DFT results

Task: estimate the PBEsol result for V3BiSb (space group R-3m) (remark: doubtful: the cell and its end members may not have kept one structure).
Answer: energy of mixing from V3Sb2 and V3Bi2 in the R-3m structure 21.09 meV/atom